Simulation summary

compound & space group & case & experiment & method & remark & result \\
\hline
ordered Cd$_{0.75}$Zn$_{0.25}$Te$_{0.5}$S$_{0.5}$ & No. 35 & - & - & DFT-r2SCAN & - & highest zone-centre vibration of the computed cell 259.6 cm⁻¹; energy of mixing from Cd3ZnTe4 and Cd3ZnS4 in the P-43m structure 43.77 meV/atom \\
ordered Sn$_{0.375}$Ge$_{0.625}$S$_{0.5}$Se$_{0.5}$ & No. 6 & freestanding sheet, 2 ML & - & DFT (LDA) & - & mean electron mass 0.33 electron masses \\
(10-10)-oriented Ti$_2$CN surface & No. 166 & t$_{film}$ = 4.3 Å & - & DFT-PBEsol & - & work function 4.03 eV \\
SnSi$_2$Ge$_3$ & No. 119 & point defect Sn$_{Ge}$ (q = 0) (next to 2 Si and 2 Sn), (001) biaxial strain ε = +1%, 54-atom cell, relative to the pure elements & - & PET-MAD-S 1.6 (machine-learned potential) & - & defect formation energy 0.41 eV \\
ordered Al$_{0.375}$Ga$_{0.625}$N & No. 119 & - & - & DFT-PBEsol & - & energy of mixing from GaN and AlN in the F-43m structure 2.752 meV/atom \\
(010)-oriented AlGa$_2$As$_3$ surface & No. 44 & t$_{film}$ = 18.1 Å & - & DFT (LDA) & doubtful: it includes the strain energy of another functional's geometry & surface energy 0.80 J/m² \\
WTa$_2$ & No. 123 & point defect V$_{Ta}$ (q = 0) (next to 8 W), in the tungsten-rich limit, using a cell of 24 atoms & - & DFT-PBE & - & defect formation energy 4.82 eV \\
(110)-oriented chalcopyrite GaCuSe$_2$ surface & - & t$_{film}$ = 6.0 Å & GaCuSe2 (I-42d): electron affinity 4 eV & DFT-PBE & - & electron affinity 4.55 eV \\
ordered MoS$_{1.5}$Te$_{0.5}$ & No. 8 & freestanding sheet, 1L nanosheet & - & PBE+D3(BJ) & - & cleavage energy 0.54 J/m² \\
(010)-oriented Sn$_2$V surface & No. 70 & t$_{film}$ = 4.7 Å & - & DFT-PBE & - & computed band gap 0.00 eV \\
Hf2Ti3CN4 & R-3m & neutral Hf-on-Ti antisite (site 1 of 2), 40-atom cell & - & optB88-vdW & - & density of states within about 0.4 eV of the Fermi level 0.356 states/eV per atom \\
LiAg2 & - & (001) film, about 14 Å thick ({0001} on the underlying hexagonal axes) & - & PBE+D3(BJ) & - & work function 3.96 eV \\
In3Al2As5 & R3m & Mg substituting for In (site 2 of 3), 1 in 12 & - & DFT (LDA) & doubtful: it includes the strain energy of another functional's geometry & substitution energy -0.05 eV \\
WNbTa$_2$O$_8$ & No. 2 & - & - & DFT-PBEsol & - & volume 11.5 Å³ per atom \\
stannite-type SnCoCu$_2$S$_4$ & - & point defect Sb$_{Co}$, 1/4 substitution & - & DFT-r2SCAN & - & substitution energy 2.60 eV \\
Al$_3$GaInB$_3$N$_8$ & No. 6 & - & - & DFT-PBEsol & - & mean electronic relative permittivity 5.546; long-wavelength refractive index (mean over directions) 2.355 \\